Calculated properties

HSE06 ΔSCF on r2SCAN+rVV10 geometries gives a surface Ge atom (bonded to 3 Ge, and to Ga of the adsorbate; 0.1 Å above the adsorbate-free surface's top heavy atom) beside the adsorbed product of the step Ge-H* + GaMe3 → Ge-GaMe2* + CH4 on H-terminated Ge(100)-(2×1) (one H per dimer atom) (at a coverage of 0.78/nm²) (remark: its lab check passed, but had no case like this; a 3p hole stands in for the 3d one; the product may have lower forms) a core-level Ge 3d5/2 binding energy (from the vacuum level of the adsorbate-free surface, calibrated to one measured line) of 33.54 eV and a core-level Ge 3d5/2 binding-energy shift (relative to the substrate's own line) of -0.17 eV.